Q: What does DFT (r2SCAN) give for Sr$_3$Ni$_6$Sb$_4$As$_2$ (Immm, no. 71)?
A: The V$_{zz}$ at the Sb nucleus is 22.7 ×10²¹ V/m², the asymmetry parameter of the electric field gradient at Sb is 0.15, the Sb quadrupolar coupling magnitude is 298 MHz, the highest Sb NQR frequency is 89.0 MHz, the V$_{zz}$ at the As nucleus is 12.7 ×10²¹ V/m² and the asymmetry parameter of the electric field gradient at As is 0.41.

Q: What does DFT (r2SCAN) give for Cu3PO4 (I-42m)?
A: The V$_{zz}$ at the P nucleus is -0.06 ×10²¹ V/m², the asymmetry parameter of the electric field gradient at P is 0.00, the V$_{zz}$ at the O nucleus is 8.54 ×10²¹ V/m², the asymmetry parameter of the electric field gradient at O is 0.05, the O quadrupolar coupling magnitude is 5.29 MHz and the highest O NQR frequency is 1.59 MHz.

Q: What does DFT (r2SCAN) give for LaNb$_2$Fe$_9$ (R$\bar{3}$m, no. 166)?
A: The V$_{zz}$ at the La nucleus is -6.50 ×10²¹ V/m², the asymmetry parameter of the electric field gradient at La is 0.00, the La quadrupolar coupling magnitude is 32.4 MHz, the highest La NQR frequency is 6.94 MHz, the V$_{zz}$ at the Nb nucleus is 1.17 ×10²¹ V/m² and the asymmetry parameter of the electric field gradient at Nb is 0.00.

Task: estimate the DFT (r2SCAN) result for La$_8$MgCo$_2$ (C2/m, no. 12).
Answer: V$_{zz}$ at the Mg nucleus -1.79 ×10²¹ V/m², asymmetry parameter of the electric field gradient at Mg 0.70, Mg quadrupolar coupling magnitude 8.59 MHz, highest Mg NQR frequency 2.39 MHz, V$_{zz}$ at the Co nucleus -6.20 ×10²¹ V/m² and asymmetry parameter of the electric field gradient at Co 0.61

Task: estimate the r²SCAN+U result for AmTiSi$_3$O$_9$ (P$\bar{6}$c2, no. 188).
Answer: V$_{zz}$ at the Ti nucleus -1.99 ×10²¹ V/m², asymmetry parameter of the electric field gradient at Ti 0.00, Ti quadrupolar coupling magnitude 11.9 MHz, highest Ti NQR frequency 2.55 MHz, V$_{zz}$ at the Si nucleus 2.55 ×10²¹ V/m² and asymmetry parameter of the electric field gradient at Si 0.67

Task: estimate the r²SCAN+U result for Mn$_2$HfGe$_4$O$_{12}$ (P4/nbm, no. 125).
Answer: V$_{zz}$ at the Mn nucleus 7.49 ×10²¹ V/m², asymmetry parameter of the electric field gradient at Mn 0.44, Mn quadrupolar coupling magnitude 59.8 MHz, highest Mn NQR frequency 17.3 MHz, V$_{zz}$ at the Hf nucleus 16.1 ×10²¹ V/m² and asymmetry parameter of the electric field gradient at Hf 0.00

Q: What does DFT (r2SCAN) give for Bi2IrMg6 (P-62m)?
A: The V$_{zz}$ at the Bi nucleus is 6.87 ×10²¹ V/m², the asymmetry parameter of the electric field gradient at Bi is 0.00, the Bi quadrupolar coupling magnitude is 70.1 MHz and the highest Bi NQR frequency is 11.7 MHz.

Task: estimate the r²SCAN+rVV10 result for SrSnS$_2$ (P2$_1$/c, no. 14).
Answer: V$_{zz}$ at the Sr nucleus 4.08 ×10²¹ V/m², asymmetry parameter of the electric field gradient at Sr 0.29, Sr quadrupolar coupling magnitude 30.1 MHz, highest Sr NQR frequency 4.98 MHz, V$_{zz}$ at the Sn nucleus -15.8 ×10²¹ V/m² and asymmetry parameter of the electric field gradient at Sn 0.25

Q: What does DFT (r2SCAN) give for GdNiIn$_2$ (Cmcm, no. 63)?
A: The V$_{zz}$ at the Gd nucleus is 9.73 ×10²¹ V/m², the asymmetry parameter of the electric field gradient at Gd is 0.82, the Gd quadrupolar coupling magnitude is 299 MHz, the highest Gd NQR frequency is 165 MHz, the V$_{zz}$ at the Ni nucleus is -3.01 ×10²¹ V/m² and the asymmetry parameter of the electric field gradient at Ni is 0.55.

Task: estimate the r²SCAN+rVV10 result for Ta2WSe2S4 (P3m1).
Answer: V$_{zz}$ at the W nucleus -17.8 ×10²¹ V/m² and asymmetry parameter of the electric field gradient at W 0.00

Q: What does r²SCAN+rVV10 give for YGaI (P-3m1)?
A: The V$_{zz}$ at the Y nucleus is 0.76 ×10²¹ V/m², the asymmetry parameter of the electric field gradient at Y is 0.00, the V$_{zz}$ at the Ga nucleus is -1.62 ×10²¹ V/m², the asymmetry parameter of the electric field gradient at Ga is 0.00, the Ga quadrupolar coupling magnitude is 6.69 MHz and the highest Ga NQR frequency is 3.34 MHz.

Task: estimate the DFT (r2SCAN) result for Sc12Co5Al (Immm).
Answer: V$_{zz}$ at the Al nucleus 1.27 ×10²¹ V/m², asymmetry parameter of the electric field gradient at Al 0.89, Al quadrupolar coupling magnitude 4.49 MHz and highest Al NQR frequency 1.21 MHz

Task: estimate the r²SCAN+U result for Ni$_5$P$_6$TeO$_{24}$ (R3, no. 146).
Answer: V$_{zz}$ at the Te nucleus -0.40 ×10²¹ V/m² and asymmetry parameter of the electric field gradient at Te 0.00

Task: estimate the DFT (r2SCAN) result for Sc$_2$Ir$_3$Al (Cmmm, no. 65).
Answer: V$_{zz}$ at the Sc nucleus 0.34 ×10²¹ V/m², asymmetry parameter of the electric field gradient at Sc 0.26, Sc quadrupolar coupling magnitude 1.80 MHz, highest Sc NQR frequency 0.383 MHz, V$_{zz}$ at the Al nucleus 0.87 ×10²¹ V/m² and asymmetry parameter of the electric field gradient at Al 0.89

Task: estimate the r²SCAN+U result for Ba2Cu(OH)6 (#14).
Answer: V$_{zz}$ at the Ba nucleus -5.44 ×10²¹ V/m², asymmetry parameter of the electric field gradient at Ba 0.90, Ba quadrupolar coupling magnitude 31.0 MHz, highest Ba NQR frequency 17.5 MHz, V$_{zz}$ at the Cu nucleus -10.4 ×10²¹ V/m² and asymmetry parameter of the electric field gradient at Cu 0.05

Q: What does DFT (r2SCAN) give for YRhSi$_3$ (Cmmm, no. 65)?
A: The V$_{zz}$ at the Y nucleus is 3.40 ×10²¹ V/m², the asymmetry parameter of the electric field gradient at Y is 0.20, the V$_{zz}$ at the Rh nucleus is -6.49 ×10²¹ V/m² and the asymmetry parameter of the electric field gradient at Rh is 0.13.

Q: What does DFT (r2SCAN) give for BaCu$_3$F$_9$ (Amm2, no. 38)?
A: The V$_{zz}$ at the Ba nucleus is 3.45 ×10²¹ V/m², the asymmetry parameter of the electric field gradient at Ba is 0.77, the Ba quadrupolar coupling magnitude is 19.7 MHz and the highest Ba NQR frequency is 10.8 MHz.

Task: estimate the r²SCAN+rVV10 result for Au3SbTe (R3m).
Answer: V$_{zz}$ at the Sb nucleus 46.6 ×10²¹ V/m², asymmetry parameter of the electric field gradient at Sb 0.00, Sb quadrupolar coupling magnitude 612 MHz, highest Sb NQR frequency 184 MHz, V$_{zz}$ at the Te nucleus 24.5 ×10²¹ V/m² and asymmetry parameter of the electric field gradient at Te 0.00

Task: estimate the DFT (r2SCAN) result for YRh3P (I4mm).
Answer: V$_{zz}$ at the Y nucleus 2.52 ×10²¹ V/m², asymmetry parameter of the electric field gradient at Y 0.00, V$_{zz}$ at the P nucleus -4.18 ×10²¹ V/m² and asymmetry parameter of the electric field gradient at P 0.00

Q: What does r²SCAN+rVV10 give for PuSe$_2$Cl$_4$ (P$\bar{1}$, no. 2)?
A: The V$_{zz}$ at the Se nucleus is 38.0 ×10²¹ V/m² and the asymmetry parameter of the electric field gradient at Se is 0.54.

Task: estimate the DFT (r2SCAN) result for Sr2Pt5B4 (C2/m).
Answer: V$_{zz}$ at the Sr nucleus -2.98 ×10²¹ V/m², asymmetry parameter of the electric field gradient at Sr 0.59, Sr quadrupolar coupling magnitude 22.0 MHz and highest Sr NQR frequency 3.56 MHz

Task: estimate the r²SCAN+U result for RbGdFeO$_3$ (P2$_1$/m, no. 11).
Answer: V$_{zz}$ at the Rb nucleus 2.97 ×10²¹ V/m², asymmetry parameter of the electric field gradient at Rb 0.45, Rb quadrupolar coupling magnitude 9.57 MHz, highest Rb NQR frequency 4.95 MHz, V$_{zz}$ at the Gd nucleus -20.2 ×10²¹ V/m² and asymmetry parameter of the electric field gradient at Gd 1

Q: What does r²SCAN+rVV10 give for CaIn$_2$Cl$_6$ (C2/c, no. 15)?
A: The V$_{zz}$ at the Ca nucleus is 1.51 ×10²¹ V/m², the asymmetry parameter of the electric field gradient at Ca is 0.57, the Ca quadrupolar coupling magnitude is 1.49 MHz, the highest Ca NQR frequency is 0.308 MHz, the V$_{zz}$ at the In nucleus is -16.5 ×10²¹ V/m² and the asymmetry parameter of the electric field gradient at In is 0.23.

Q: What does r²SCAN+U give for Ba$_2$TaVO$_6$ (I4/mmm, no. 139)?
A: The V$_{zz}$ at the Ba nucleus is 1.23 ×10²¹ V/m², the asymmetry parameter of the electric field gradient at Ba is 0.00, the Ba quadrupolar coupling magnitude is 7.03 MHz, the highest Ba NQR frequency is 3.52 MHz, the V$_{zz}$ at the Ta nucleus is -7.42 ×10²¹ V/m² and the asymmetry parameter of the electric field gradient at Ta is 0.00.